First-principles data

| Formula | Space group | System | Method | Remark | Result |
|---|---|---|---|---|---|
| Ti₃VC₂N₂ | #8 | - | HSE | - | electronic DOS in a window of about ±0.4 eV centered on the Fermi energy 0.325 states/eV per atom |
| Mn2CoPt2Ni11 | Pmmm | neutral Pt vacancy (next to 12 Ni), 32-atom cell | GGA-PBEsol | - | electronic DOS in a window of about ±0.4 eV centered on the Fermi energy 1.396 states/eV per atom; spin polarization P close to the Fermi level -25.03 %; M_tot per cell 29.77 Bohr magnetons; highest spin magnetic moment among all atomic sites 3.195 Bohr magnetons |
| Pd₂Cu₁₃ | #2 | neutral V_{Cu} center (site 4 of 7), 30-atom host supercell | GGA-PBEsol | - | electronic DOS in a window of about ±0.4 eV centered on the Fermi energy 0.323 states/eV per atom |
| Ir7Rh | Fm-3m | Au substituting for Ir (next to 10 Ir and 2 Rh), 1 in 28 | HSE | - | electronic DOS in a window of about ±0.4 eV centered on the Fermi energy 0.686 states/eV per atom |
| RhPd₃ | #221 | neutral V_{Rh} center, 32-atom host supercell | GGA-PBEsol | - | electronic DOS in a window of about ±0.4 eV centered on the Fermi energy 1.711 states/eV per atom |
| V₆GeSb | #200 | - | DFT-LDA | - | electronic DOS in a window of about ±0.4 eV centered on the Fermi energy 1.204 states/eV per atom |
| HfZrNbN₃ | #187 | - | r²SCAN | - | electronic DOS in a window of about ±0.4 eV centered on the Fermi energy 0.226 states/eV per atom |
| TiRuAl₅ | #123 | neutral V_{Ti} center, 28-atom host supercell | mBEEF | - | electronic DOS in a window of about ±0.4 eV centered on the Fermi energy 0.368 states/eV per atom |
| Sc2ZrIr9 | P4/mmm | neutral Ir vacancy (site 1 of 4), 24-atom cell | N12 | - | electronic DOS in a window of about ±0.4 eV centered on the Fermi energy 0.931 states/eV per atom |
| Ta6PtSn | Pm-3 | neutral Pt-on-Sn antisite, 32-atom cell | GGA-PBEsol | - | electronic DOS in a window of about ±0.4 eV centered on the Fermi energy 1.003 states/eV per atom |
| AgCuNiSn | #40 | Au_{Cu} center, 1 in every 8 substituted | r2SCAN-L | - | electronic DOS in a window of about ±0.4 eV centered on the Fermi energy 0.433 states/eV per atom |
| CaLaPt₄Sn₂ | #187 | Sb_{Sn} center, 1 in every 8 substituted | GGA-PBEsol | - | electronic DOS in a window of about ±0.4 eV centered on the Fermi energy 0.501 states/eV per atom |
| cubic Laves phase NbCr₂ | - | Na_{Cr} center, 1 in every 16 substituted | DFT-LDA | - | electronic DOS in a window of about ±0.4 eV centered on the Fermi energy 0.990 states/eV per atom |
| Pt2Al3 | P-3m1 | In substituting for Pt, 3.57% In | vdW-DF2 | - | electronic DOS in a window of about ±0.4 eV centered on the Fermi energy 0.168 states/eV per atom |
| Ba₂Ru₇O₁₈ | #2 | - | GGA-PBEsol | - | electronic DOS in a window of about ±0.4 eV centered on the Fermi energy 0.628 states/eV per atom; highest spin magnetic moment among all atomic sites 0.000 Bohr magnetons; spin polarization P close to the Fermi level -1.17 % |
| CaIr₂SiGe | #107 | neutral V_{Ca} center, 25-atom host supercell | MS1 | - | electronic DOS in a window of about ±0.4 eV centered on the Fermi energy 0.340 states/eV per atom |
| Y6GeTe3Se2 | C2/m | - | HSE12s | - | electronic DOS in a window of about ±0.4 eV centered on the Fermi energy 0.360 states/eV per atom |
| SrCaRu₂O₆ | #38 | - | r2SCAN+rVV10 | - | electronic DOS in a window of about ±0.4 eV centered on the Fermi energy 0.627 states/eV per atom |
| AuSb | Fm-3m | neutral Sb-on-Au antisite, 32-atom cell | v2-sregTM | doubtful | electronic DOS in a window of about ±0.4 eV centered on the Fermi energy 0.503 states/eV per atom |
| Al₂₇CuNi₁₇ | #160 | - | r2SCAN+rVV10 | - | electronic DOS in a window of about ±0.4 eV centered on the Fermi energy 0.248 states/eV per atom |
| HfZr₆C₂N₅ | #44 | O_{N} center (site 4 of 5), 1 in every 10 substituted | GGA-PBEsol | - | electronic DOS in a window of about ±0.4 eV centered on the Fermi energy 0.274 states/eV per atom |
| VPd₁₄Ga | #123 | neutral Ga_{Pd} center (site 5 of 5), 32-atom host supercell | HSE | - | electronic DOS in a window of about ±0.4 eV centered on the Fermi energy 0.573 states/eV per atom |
| Ta5TiC5Si | Cm | neutral C interstitial, 36-atom cell | r²SCAN | - | electronic DOS in a window of about ±0.4 eV centered on the Fermi energy 0.328 states/eV per atom |
| V₇PbAl₄C₄ | #8 | large pair separation | r²SCAN | - | electronic DOS in a window of about ±0.4 eV centered on the Fermi energy 0.572 states/eV per atom |
| PtPdNi₄ | #216 | neutral V_{Pd} center, 24-atom host supercell | r2SCAN+rVV10 | - | electronic DOS in a window of about ±0.4 eV centered on the Fermi energy 1.139 states/eV per atom; spin polarization P close to the Fermi level -75.42 %; M_tot per cell 15.26 Bohr magnetons; highest spin magnetic moment among all atomic sites 0.929 Bohr magnetons |
| Y₃Ni₂Zn | #123 | neutral V_{Y} center (next to 8 Ni and 6 Y), 24-atom host supercell | GGA-PBEsol | - | electronic DOS in a window of about ±0.4 eV centered on the Fermi energy 0.702 states/eV per atom |
| Ba₃Pb₅ | #63 | - | r²SCAN | - | electronic DOS in a window of about ±0.4 eV centered on the Fermi energy 0.466 states/eV per atom |
| Ba2MgGa4Al3 | C222 | Ge substituting for Ga (site 3 of 3), 1 in 12 | r²SCAN | - | electronic DOS in a window of about ±0.4 eV centered on the Fermi energy 0.270 states/eV per atom |
| BaPd2Sb2 | P4/nmm | - | GGA-PBEsol | doubtful: it relaxed to a cell whose proportions differ from the given one's by over 8% | electronic DOS in a window of about ±0.4 eV centered on the Fermi energy 0.513 states/eV per atom |
| HfTiPd₂Cu₂Al₂ | #115 | - | r²SCAN | - | electronic DOS in a window of about ±0.4 eV centered on the Fermi energy 0.416 states/eV per atom |
| TiW₂Mo₄Al | #166 | Fe_{Mo} center (next to 1 Al, 3 Ti and 4 W), 1 in every 16 substituted | r2SCAN+SOC | - | electronic DOS in a window of about ±0.4 eV centered on the Fermi energy 0.753 states/eV per atom |
| Nb₁₄MoRh | #123 | W_{Nb} center (site 1 of 5), 1 in every 28 substituted | HSE | - | electronic DOS in a window of about ±0.4 eV centered on the Fermi energy 0.841 states/eV per atom |